Simulation summary

## defect complex of an oxygen vacancy and an added hydrogen atom near the a-ZrO2/a-Al2O3 heterointerface, 0.1 Å deep in a-Al2O3, measured from interface 1
HSE results
remark: one site in one model; the passivant doesn't stay bonded at the defect; includes a wider rearrangement of the stack; its depth differs with its charge; this method missed its lab check
+3/+1 trap level above the valence band edge of amorphous ZrO2: 3.39 eV